{"formula": "methylated a-SiO2 representing SiOCH, with surface densities of 2.8 nm⁻² for Si-CH3 and 1.4 nm⁻² for OH", "case": "reaction O-[C4H12NSi]* + HfCl4 → O-HfCl3* + [C4H12NSi]Cl at a full inhibitor layer of bis(dimethylamino)dimethylsilane (bound by SiMe2(NMe2)2 + H* → SiC4H12N* + C2H7N; 0.7 per nm²), 10 Pa gas pressure, 1.45 nm² cell", "xc": "transition-state theory on rev-vdW-DF2//r2SCAN+rVV10", "remark": "not checked against measurements; one patch of a glass that a learned potential made; the slab may have a lower form; with estimated vibrations", "log10(net TOF / s⁻¹) at 150 °C, without competing reactions": -16.9, "log10(net TOF / s⁻¹) at 250 °C, without competing reactions": -13.7, "log10(net TOF / s⁻¹) at 350 °C, without competing reactions": -11.5}
{"formula": "a-WO3 surface (4.1 OH nm⁻²) representing the native oxide of tungsten", "case": "reaction O-H* + MoO2Br2 → O-MoOBr2(OH)*, 10 Pa gas pressure, 1.46 nm² cell", "xc": "transition-state theory on optB88-vdW//r2SCAN+rVV10", "remark": "r2SCAN+rVV10 missed its lab check on sticking probabilities; a lower path may exist; includes a surface proton's move; one patch of a glass that a learned potential made; the product can fall back, so it assumes a further step that takes 1 s; with estimated vibrations", "log10(net TOF / s⁻¹) at 150 °C, without competing reactions": -6.1, "log10(net TOF / s⁻¹) at 250 °C, without competing reactions": -7.7, "log10(net TOF / s⁻¹) at 350 °C, without competing reactions": -8.7, "log10(net TOF / s⁻¹) at 450 °C, without competing reactions": -9.5}